crystal, symmetry, functional, result
AcBe2SeBr5, P-421m, r2SCAN+rVV10, volume 27.1 Å³/atom
L12 TiCo₃, Pm3̄m, PBEsol, calculated band gap 0.00 eV
hexagonal NaSrSb (sodium strontium antimonide), P6̄2m, PBE, net moment 0.00 μB/atom
monoclinic Cs₃SeS₂, P2/m, HSE06, calculated least direct gap 2.40 eV